DFT (r2SCAN) gives In$_{2}$CuLiSe$_{4}$ (space group I$\bar{4}$) an energy of the cheapest swap of two unlike atoms of -0.02 eV.

DFT (r2SCAN) gives NbNiP (space group Pnma) an energy of the cheapest swap of two unlike atoms of 2.87 eV.

DFT (r2SCAN) gives Mo$_{3}$Hf$_{2}$Si$_{4}$ (space group P4$_{1}$2$_{1}$2) (elements: metals) an energy of the cheapest swap of two unlike atoms of 1.49 eV.

r2SCAN+rVV10 predicts that GeTe$_{2}$ (space group P$\bar{3}$m1) (elements: metals) has an energy of the cheapest swap of two unlike atoms of 0.31 eV.

DFT (r2SCAN) predicts that In$_{2}$Mn$_{2}$Ge (space group P$\bar{3}$m1) has an energy of the cheapest swap of two unlike atoms of 0.40 eV.

DFT (r2SCAN) predicts that TlY$_{3}$N$_{2}$ (space group P6$_{3}$/mmc) has an energy of the cheapest swap of two unlike atoms of 4.15 eV.

DFT (r2SCAN) predicts that Ga$_{2}$SiTe (space group I$\bar{4}$2d) has an energy of the cheapest swap of two unlike atoms of 0.66 eV.

DFT (r2SCAN) gives Sn$_{2}$CuSb$_{3}$ (space group Cc) an energy of the cheapest swap of two unlike atoms of 0.50 eV.

r2SCAN+rVV10 gives ScBiS$_{3}$ (space group Pnma) (elements: metals) an energy of the cheapest swap of two unlike atoms of 1.10 eV.

DFT (r2SCAN) predicts that IrCo (space group Pmma) (elements: metals) has an energy of the cheapest swap of two unlike atoms of 0.20 eV.

DFT (r2SCAN) predicts that tetragonal WSi$_{2}$ (space group I4/mmm) has an energy of the cheapest swap of two unlike atoms of 6.08 eV.

DFT (r2SCAN) predicts that rock salt PbPo has an energy of the cheapest swap of two unlike atoms of 2.04 eV.

DFT (r2SCAN) predicts that AlCuNi (space group P3m1) (elements: metals) has an energy of the cheapest swap of two unlike atoms of -0.06 eV.

DFT (r2SCAN) gives AlCo$_{2}$Si (space group Fm$\bar{3}$m) an energy of the cheapest swap of two unlike atoms of 0.07 eV.

hybrid DFT (HSE06) predicts that Ag2ZnGeS4 (space group Pmn21) has an energy of the cheapest swap of two unlike atoms of 0.45 eV.

DFT (r2SCAN) predicts that PtNd$_{2}$Si$_{2}$ (space group C2/m) (elements: metals) has an energy of the cheapest swap of two unlike atoms of 0.59 eV.

r2SCAN+rVV10 predicts that CaSn4Te5 (space group R-3m) (elements: metals) has an energy of the cheapest swap of two unlike atoms of -0.21 eV.

DFT (r2SCAN) predicts that Al$_{4}$Fe$_{3}$Tc$_{2}$ (space group P$\bar{3}$m1) has an energy of the cheapest swap of two unlike atoms of -0.24 eV.

DFT (r2SCAN) predicts that ErAl$_{2}$Ge$_{2}$ (space group P-3m1) has an energy of the cheapest swap of two unlike atoms of 1.51 eV.

r2SCAN+rVV10 gives InCd$_{2}$CuSe$_{4}$ (space group Cm) an energy of the cheapest swap of two unlike atoms of -0.06 eV.

DFT (r2SCAN) predicts that CuYBaSe$_{3}$ (space group Cmcm) has an energy of the cheapest swap of two unlike atoms of 2.40 eV.

r2SCAN+rVV10 predicts that Ga$_{2}$NaPSe$_{2}$ (space group I$\bar{4}$m2) has an energy of the cheapest swap of two unlike atoms of 2.51 eV.

DFT (r2SCAN) predicts that PtSi (space group P4/nmm) has an energy of the cheapest swap of two unlike atoms of 2.47 eV.

DFT (r2SCAN) predicts that ScAgBa$_{2}$O$_{4}$ (space group P4/mmm) has an energy of the cheapest swap of two unlike atoms of 3.58 eV.

DFT (r2SCAN) gives dolomite-type BaTi(BO3)2 (space group R-3) an energy of the cheapest swap of two unlike atoms of 3.47 eV.

DFT (r2SCAN) gives Co$_{8}$Zr$_{3}$Li (space group R3m) an energy of the cheapest swap of two unlike atoms of -0.49 eV.

DFT (r2SCAN) predicts that TiCa$_{2}$O$_{4}$ (space group Fd$\bar{3}$m) has an energy of the cheapest swap of two unlike atoms of 1.70 eV.

DFT (r2SCAN) predicts that HgAg$_{2}$GeS$_{4}$ (space group Pc) has an energy of the cheapest swap of two unlike atoms of 0.18 eV.

DFT (r2SCAN) gives Cu3Au-type Ir$_{3}$Hf an energy of the cheapest swap of two unlike atoms of 3.20 eV.

hybrid DFT (HSE06) predicts that AgGaTe2 (space group I-42d) has an energy of the cheapest swap of two unlike atoms of 1.18 eV.

DFT (r2SCAN) gives HoNiGa$_{4}$ (space group Cmcm) an energy of the cheapest swap of two unlike atoms of 1.20 eV.

hybrid DFT (HSE06) gives stannite GaZn$_{2}$CuSe$_{4}$ an energy of the cheapest swap of two unlike atoms of 0.27 eV.